GaAs (gallium arsenide), F-on-As substitution (FAs)
functional: r²SCAN with HSE06 band edges
ZPL (e⁻ capture at q = +2): 0.78 eV
lattice relaxation energy for electron capture by the +2 charge state: 0.32 eV
mean phonon energy of the q → q − 1 electron-capture transition with q = +2: 16 meV
Huang–Rhys factor (lower bound) for electron capture in the +2 charge state: 19.8
classical electron capture barrier ΔEb (initial charge +2): 0.17 eV
luminescence band maximum for radiative capture of an electron by the defect with charge +2: 0.46 eV

KCaBr3 (potassium calcium bromide) (space group Pnma), (010) surface, terminated by Br over Ca, from the bulk band edges
functional: r²SCAN+rVV10
ionization potential (IP): 7.00 eV

half-Heusler NiZnSb(110), terminated by half a layer of NiZnSb over NiZnSb
functional: DFT (r2SCAN)
vacuum work function: 4.50 eV

Cu3SnO4 (space group Cm)
functional: DFT (r2SCAN)
magnetic moment per atom: 0.13 μB per atom

SnGeO3 (space group R-3), (0001) surface, ending in Sn over 3 O
functional: r²SCAN+rVV10
surface energy: 0.14 J m-2

RbZn2(BO3)Cl2 (space group R32), Li-on-Zn substitution (LiZn)
functional: hybrid DFT (HSE06)
remark: further charges may be stable
acceptor ionization energy (0/1-): 1.01 eV
(0/1-) level's depth below the conduction band minimum: 4.60 eV

bismuth magnesium oxide Bi2MgO4 (space group C2/m), Li-on-Mg substitution (LiMg)
functional: r²SCAN with HSE06 band edges
no. of unpaired electrons for defect charge +1: 0.00
no. of unpaired electrons for defect charge 0: 1
no. of unpaired electrons for defect charge -1: 0.00

NiAs-type titanium monoselenide(10-11) (space group P63/mmc), terminated by half a layer of Ti over Se
functional: DFT (r2SCAN)
vertical relaxation of surface titanium (negative towards the centre of the slab): -0.65 angstrom

calcium nickel germanide CaNiGe2 (space group Cmcm), (010) surface, terminated by Ge over Ca
functional: DFT (r2SCAN)
azimuthally averaged tensile surface stress: -1.9 N/m

intermetallic LaPtAl(100) (space group Pnma), terminated by La over Al
functional: DFT (r2SCAN)
vertical relaxation of surface lanthanum (negative towards the centre of the slab): -0.12 angstrom

scandium niobium boride ScNbB4 (space group Immm), isolated Si solute atom
functional: DFT (r2SCAN)
remark: it replaces B
solution energy referenced to the solute chemical potential at saturation: 1.90 eV
change in volume on solute incorporation: 9.1 Å³ per solute atom

Ti5TaC5 (space group C2/m), (010) surface, ending in Ti5TaC5 over Ti5TaC5
functional: DFT (r2SCAN)
azimuthally averaged tensile surface stress: 3.2 N/m

YBi(PO4)2 (space group I-4m2), interstitial H (H_i), in the growth limit that most favours this defect
functional: r²SCAN with HSE06 band edges
defect formation energy E^f for a mid-gap Fermi level: 1.66 eV

Sr2Ge3O8 (space group C2/m), N-on-O substitution (NO), 4i Wyckoff site with reduced coordinates (0.09, 0, 0.4)
functional: r²SCAN with HSE06 band edges
(1+/0) level relative to the valence band maximum: 0.58 eV
donor ionization energy (1+/0): 4.08 eV
acceptor ionization energy (0/1-): 2.06 eV
(0/1-) level's depth below the conduction band minimum: 2.61 eV

24R-silicon carbide, Si self-interstitial (Si_i), in the growth limit that most favours this defect
functional: r²SCAN with HSE06 band edges
remark: further charges may be stable
defect formation energy E^f for a mid-gap Fermi level: 7.56 eV

Rb2(OH)Br (space group P21/m), Br vacancy
functional: r²SCAN+rVV10 with HSE06 band edges
photoluminescence linewidth at 300 K for recombination of a valence-band hole with the defect in charge state 0: 0.45 eV